Simulation summary

hydroxylated α-Al2O3(0001), with 15.3 bridging OH per nm², reaction O-H* + ZrI4 → O-ZrI3* + HI (first ligand exchange), 1.37 nm² cell | r²SCAN+rVV10 | H-I distance at the transition state (a bond that the reaction forms): 1.79 Å | Zr-O distance at the transition state (a bond that the reaction forms): 2.05 Å | O-H distance at the transition state (a bond that the reaction breaks): 1.51 Å | Zr-I distance at the transition state (a bond that the reaction breaks): 3.65 Å | lower bound on the transition state's imaginary frequency: 478 cm-1